Compound	Space group	System	Functional	Remark	Result
RbCoBiCl6	P312, No. 149	(11-20) face, 6.7 Å slab	LDA	doubtful: it includes the strain energy of another functional's geometry	surface formation energy 0.16 J/m2
rock-salt GaTe	-	point defect Bi_Ga, 1 in every 27 substituted	r2SCAN	-	a 5.898 Å; average nearest-neighbor distance at the 6-coordinate dopant site 3.072 Å; ΔV_atom/V_atom 1.547 %
CdHgSSe	Cm	neutral Cd-on-Hg antisite (next to 3 S and 1 Se), 32-atom cell	M05	-	calculated largest gap near EF 2.098 eV; calculated occupied-unoccupied gap 2.098 eV
SnGe3RuP4	P1, No. 1	-	r2SCAN	-	hole effective mass (harmonic mean over directions) 1.120 m_e; alloy formation enthalpy from the P1 parent compounds Ge4RuP4 and Sn4RuP4 34.97 meV/atom
ordered PbSe0.5Te0.5	I41/amd, No. 141	-	r2SCAN	-	formation enthalpy -0.57 eV atom⁻¹
Fr3Bi	Fm-3m, No. 225	(1 1 0) face, 13.3 Å slab	r2SCAN+SOC	doubtful	density of states within about 0.2 eV of the Fermi energy 0.524 states/eV per atom
ordered MgS0.75Te0.25	P-4m2, No. 115	-	HLE16	-	lowest photon energy hν with α ≥ 10 μm⁻¹ 5.105 eV; reflectivity at 589 nm 11.04 %; index of refraction at 589 nm 1.995; extinction coefficient k at 589 nm 0.000; index of refraction at 193 nm 2.712; extinction coefficient k at 193 nm 1.471
ordered Ta0.75Nb0.25Co2	P-4m2, No. 115	point defect V_Ta⁰ (next to 12 Co and 4 Ta), supercell of 24 atoms	r2SCAN	-	mean radial shift ⟨Δr⟩ of the defect's first neighbours (negative if inward) -0.052 Å; displacement d_max of the most displaced host atom 0.187 Å
ordered CdSe0.2Te0.8	I-4, No. 82	-	LDA	-	volume per atom 31.4 A^3/atom
AgCuIn2Te4	I-42m, No. 121	(1 0 0) face, 12.6 Å slab	HSE06	-	average nearest-neighbor distance ⟨dNN⟩ 2.655 Å; extent of the slab's atomic coordinates along the surface normal 13.36 Å; minimum distance between any two atoms 2.560 Å
BaCo2F6	P-31m, No. 162	point defect Mn_Co, 1 in every 6 substituted	HSEsol	-	calculated largest gap near EF 4.866 eV; calculated occupied-unoccupied gap 4.866 eV; total spin magnetic moment of the cell 20 Bohr magnetons; maximum site-projected spin moment 4.438 Bohr magnetons
SrCrF6	R-3m, No. 166	(11-20) face, 3.6 Å slab	PBEsol+SOC	-	maximum site-projected spin moment 1.891 Bohr magnetons; maximum absolute m_orb over all atomic sites 0.128 Bohr magnetons